first transition state in the aqueous cleavage of the B-O bond of B(OH)2-OSi(OH)3 (a cluster model of borosilicate glass) by F⁻, 4 further explicit waters, etchant at 1 mol/L, associative path; at this point: B-F forms / ωB97M-V/SMD//B3LYP-D4 / B-O Wiberg bond order (bond to the leaving group) 0.87 / intrinsic atomic orbital charge on the central B 0.91 e / intrinsic atomic orbital charge on the leaving O -0.89 e / B-F Wiberg bond order (forming bond) 0.30
the first transition state in the aqueous cleavage of the B-O bond of B(OH)2-OSi(OH)3 (a cluster model of borosilicate glass) by OH⁻, 1 further explicit water, etchant at 1 mol/L, associative path; at this point: B-O forms and 2 H transfers / ωB97M-V/SMD//B3LYP-D4 / B-O Wiberg bond order (bond to the leaving group) 0.80 / intrinsic atomic orbital charge on the central B 0.90 e / intrinsic atomic orbital charge on the leaving O -0.93 e / B-O Wiberg bond order (forming bond) 0.56
second intermediate in the aqueous cleavage of the B-O bond of B(OH)2-OSi(OH)3 (a cluster model of borosilicate glass) by OH⁻, 2 further explicit waters, etchant at 1 mol/L, associative path; at this point: adduct / ωB97M-V/SMD//B3LYP-D4 / B-O Wiberg bond order (bond to the leaving group) 0.75 / intrinsic atomic orbital charge on the central B 0.88 e / intrinsic atomic orbital charge on the leaving O -0.93 e